Task: estimate the r²SCAN+rVV10 with HSE06 band edges result for substitutional oxygen on the phosphorus site in K4BeP2 (R-3m).
Answer: unpaired electron count at charge +1 0.00 and unpaired electron count at charge 0 1

Q: What does r2SCAN meta-GGA give for the (101) surface plane of LaAgTiO4 (P4/nmm) (top layer O, then La, from the bulk band edges)?
A: The ionisation energy is 5.52 eV.